DFT results

Within DFT (PBEsol), a free-standing 2D crystal of In1 Si1 Te3 (+1.5% biaxial strain in its plane) is found to have a m<sub>h</sub>* (harmonic average over directions) of 0.327 m_e, an E<sub>strained</sub> − E<sub>unstrained</sub> of 3.973 meV atom⁻¹ and a mean in-plane 2D stress (positive = tensile) of 0.972 N/m.

Within DFT (r2SCAN), Rb2PdO2 (space group Immm) is found to have a m<sub>h</sub>* (harmonic average over directions) of 1.786 m_e, an arithmetic mean of the Voigt and Reuss shear moduli of 26.01 GPa, a Young's modulus (Voigt–Reuss–Hill average) of 68.22 GPa, a ν<sub>VRH</sub> of 0.311 and a polycrystalline longitudinal sound velocity of 4.075 km/s.

Within DFT (r2SCAN), Ge1 Te4 Zn2 (space group I-42m) is found to have a m<sub>h</sub>* (harmonic average over directions) of 0.352 m_e.

Within DFT (r2SCAN), Al2 As1 In4 P5 (space group P3m1) (+1.6% biaxial strain in the (0001) plane) is found to have a m<sub>h</sub>* (harmonic average over directions) of 0.256 m_e, an E<sub>strained</sub> − E<sub>unstrained</sub> of 5.810 meV atom⁻¹ and an average in-plane stress (σ<sub>xx</sub> + σ<sub>yy</sub>)/2 (tensile > 0) of 2.360 GPa.

Within GLLB-SC, Br2 I2 Li2 Zn1 (space group P1) (+1% uniaxial strain along [010]) is found to have a m<sub>h</sub>* (harmonic average over directions) of 1.346 m_e.

Within DFT (r2SCAN), Pb5 S3 Sn1 Te3 (space group P3m1) is found to have a m<sub>h</sub>* (harmonic average over directions) of 0.174 m_e.

ordered Cd<sub>0.2</sub>Hg<sub>0.4</sub>Zn<sub>0.4</sub>S (space group C222<sub>1</sub>) (on the lattice of MgHg2Zn2S5) was studied in DFT (r2SCAN), where its m<sub>h</sub>* (harmonic average over directions) equals 0.303 m_e.

ordered Hf<sub>0.25</sub>Zr<sub>0.75</sub>S<sub>1.5</sub>Se<sub>0.5</sub> (space group P3m1) was studied in optB88-vdW (remark: doubtful: the gap is so narrow that the bands may be inverted), where its m<sub>h</sub>* (harmonic average over directions) equals 0.252 m_e.